DFT results

Sn4Ge25 (space group I-4) / r2SCAN / ρ_calc 5.41 g cm⁻³ / ΔE vs. competing phases 68 meV per atom / atomization energy per atom 3.71 eV atom⁻¹ / DOS at EF 0.23 per eV per atom